According to r²SCAN, W on Mo's site in 2H-MoS2 (P63/mmc) (2H polytype, at the measured lattice, charge 0) has a mean Bader charge per atom for 6 S atoms lying 2.4 Å from the defect center of -0.64 e, a mean Bader charge per atom for 6 Mo atoms lying 3.2 Å from the defect center of 1.24 e and a mean Bader charge per atom for 3 S atoms lying 4.0 Å from the defect center of -0.62 e.